Formula, Space group, Case, Functional, Remark, Result
MoPt3, I4/mmm, "neutral Pt vacancy (site 2 of 2), 36-atom cell, Pt-rich", rMS-RPBEl, doubtful: it includes the strain energy of another functional's geometry, ΔEf 2.25 eV
AcLaS4, Cm, -, PBEsol, without LO-TO splitting, highest-frequency Γ mode without LO–TO splitting 407 cm⁻¹